{"formula": "HCHO* decomposition to CH2* + O* over Ir(111) in the presence of coadsorbed ethylcyclopentadienyl (EtCp) at 1.9 nm⁻²", "case": "A = 1.61 nm²", "xc": "harmonic transition-state theory on RPBE//rev-vdW-DF2", "log10 of the forward rate constant in s⁻¹ (200 °C)": 1.2, "log10 of the forward rate constant in s⁻¹ (300 °C)": 3.3, "log10 of the forward rate constant in s⁻¹ (400 °C)": 4.8}
{"formula": "CH3O adsorbate on the Al/Ru-terminated RuAl(110) facet", "xc": "RPBE//rev-vdW-DF2", "remark": "the same calculation in rev-vdW-DF2 missed its lab check", "formation energy (against CH4(g), H2O(g) and H2(g)) [eV]": 0.98}
{"formula": "ScAl", "sg": "Pm-3m", "case": "Co on Al's site, rich limits set by the pure elements or spontaneous vacancies, ignoring other compounds", "xc": "r2SCAN meta-GGA", "remark": "not checked against measurements", "solution energy (Sc-rich, Co from bulk Co) [eV]": -0.94, "solution energy (Al-rich, Co from bulk Co) [eV]": 0.04}
{"formula": "amorphous GeSe", "case": "reaction Ge-Ge + CH3OH → Ge-OCH3 + H-Ge of one molecule with one Ge-Ge bond, at one 2.6 Å bond picked as typical, with the attacked Ge bonded to 3 Se and 1 Ge, and the leaving Ge to 2 Se and 1 Ge at angles of 94° and 103° to the bond, at the transition state", "xc": "r²SCAN+rVV10", "remark": "a learned potential made the glass; the attacked bond doesn't fully break", "imaginary wavenumber with the rest of the glass held still [cm-1]": 1236, "distance from the attacked Ge to the leaving Ge [Å]": 2.50, "distance from the attacked Ge to the molecule's O [Å]": 2.03, "distance from the molecule's O to the transferred H [Å]": 1.50, "distance from the leaving Ge to the transferred H [Å]": 1.70}
{"formula": "aqueous GeH(SiH3)2-OH + H2O2 reaction (Ge–O cleaved, etchant O–O bond preserved, SiGe cluster model)", "case": "microsolvated by 3 additional H2O, c(etchant) = 1 mol/L, direct path without an adduct", "xc": "ωB97M-V/C-PCM//B3LYP-D4", "remark": "this method missed its lab check", "Gibbs energy of the reactant complex relative to the separated reactants (25 °C) [kJ/mol]": 22.2, "Gibbs energy of the transition state relative to the separated reactants (Ge-O forms, Ge-O breaks and 4 H transfers, 25 °C) [kJ/mol]": 93.6, "Gibbs energy of the product complex relative to the separated reactants (25 °C) [kJ/mol]": 19.2}
{"formula": "beta-Ga2O3", "sg": "C2/m", "case": "Be_Ga–Be_Ga, net charge -1, spin state S = 1/2, lattice sites: Ga (4 × O, d_avg = 1.84 Å) and Ga (4 × O, d_avg = 1.84 Å), symmetry ~Cs", "xc": "PBEsol on HSE06 geometries", "net spin on all the Be atoms [electrons]": -0.01, "net spin on all the Ga atoms [electrons]": -0.01, "net spin on all the O atoms [electrons]": 1.02}
{"formula": "atomic H adsorbed on Ru(10-15) precovered with 1.8 dmbd per nm²", "case": "1.69 nm² cell, dmbd: 2,3-dimethylbutadiene", "xc": "optB88-vdW//rev-vdW-DF2", "remark": "the same calculation in rev-vdW-DF2 missed its lab check on clean surfaces; the clean surface's cell may differ in width", "change in adsorption energy from the clean surface (positive if weaker) [eV]": 0.01}
{"formula": "aqueous SiF3-C≡CH", "case": "reactant state, dash marks the bond to be attacked", "xc": "ωB97M-V/SMD//B3LYP-D4", "Si-C Wiberg bond order (bond to the leaving group)": 0.79, "intrinsic atomic orbital charge on the central Si [e]": 2.06, "intrinsic atomic orbital charge on the leaving C [e]": -0.56, "HOMO energy [eV]": -11.396, "LUMO energy (may be a diffuse state) [eV]": 0.870}
{"formula": "surface reaction CH3NC(CH3)O(ads) + O(ads) → CH3C(O)NCH2(ads) + OH(ads) on Ni(111)", "xc": "rev-vdW-DF2", "remark": "this method missed its lab check; the program warned about an electronic state", "activation barrier from the separately adsorbed reactants [eV]": 1.40}
{"formula": "TiSi2", "sg": "Fddd", "case": "S randomly substituted for Si, c = 11.9/100 per lattice site, or 18% relative to Si sites only", "xc": "DFT (PBEsol)", "density [g/cm³]": 4.24, "volume change from the perfect crystal with as many sites (uncertain by 0.5 points or more) [%]": -0.1}
{"formula": "hydrogen interstitial defect in amorphous In-Ga-Zn oxide of metal composition In:Ga:Zn = 3:1:1", "case": "simulation cell of 168 atoms, sample ID 8", "xc": "r²SCAN + transition-state theory", "remark": "a learned potential made the glass; the activation energy is too high, to judge by measurements", "log10 of the defect's diffusivity in cm²/s (charge +1, at 100 °C)": -19.7, "log10 of the defect's diffusivity in cm²/s (charge +1, at 200 °C)": -15.6, "log10 of the defect's diffusivity in cm²/s (charge +1, at 300 °C)": -12.9}
{"formula": "BAs (space group F-43m) doped with 5.7×10²⁰ cm⁻³ Si occupying 1.56% of the B sublattice", "case": "periodically doped with neutral impurities, r2SCAN cell parameters from before doping", "xc": "r2SCAN meta-GGA", "remark": "the same calculation in HSE06 missed its lab check", "change from spin-orbit coupling in the optical effective mass (undoped host with as many electrons in rigid bands) [%]": 0.0}
{"formula": "otherwise clean Ge(001)-2×1", "case": "reaction SnH3* → SnH2* + H* (decomposition of an adsorbed fragment; the group's H moves to a surface Ge atom that is bonded to its site, and its Sn atom bonds to a surface Ge atom that is bonded to its site) at neighbouring atoms of two dimers in one row (Ge-SnH3 and Ge-H), 2.56 nm² cell", "xc": "HSE06-D3(BJ)//r²SCAN+rVV10", "remark": "not checked against measurements", "reaction energy (to the product, at the best site found) [eV]": -0.55}
{"formula": "hydroxylated (110) face of rutile SnO2 with 4.7 terminal OH and 4.7 bridging OH per nm²", "case": "reaction O-H* + Sn(iPr)(NMe2)3 → O-Sn(iPr)(NMe2)2* + HNMe2 (first ligand exchange), surface supercell of 1.29 nm²", "xc": "r²SCAN+rVV10", "remark": "this method missed its lab check on barriers; a barrierless path may exist; a lower path may exist; sensitive to the slab's thickness", "activation barrier (from the adsorbed state) [eV]": 0.06, "transition-state energy (relative to the separated reactants) [eV]": -1.11}
{"formula": "LaCl3(10-10)", "case": "reaction La(THF)2* + 3 Cl* → La vacancy + LaCl3(THF)2(g) at a top La atom (originally bonded to 8 Cl), 1.96 nm² cell", "xc": "r²SCAN+rVV10", "remark": "not checked against measurements; a state may be metastable", "desorption energy of the etch product [eV]": 4.30}
{"formula": "4H-SiC", "sg": "P63mc", "case": "Mg on Si's site next to Si on C's site, 4H polytype, charge +3, Cs symmetry, local vibrational mode: the 3rd highest of 4, mostly of atoms other than the defect's Si, in a phonon gap", "xc": "r2SCAN meta-GGA", "remark": "its lab check passed, but had no case like this", "isotope shift of the harmonic wavenumber (¹³C in place of ¹²C at a C 1.97 Å from the defect's Si) [cm-1]": -11.1}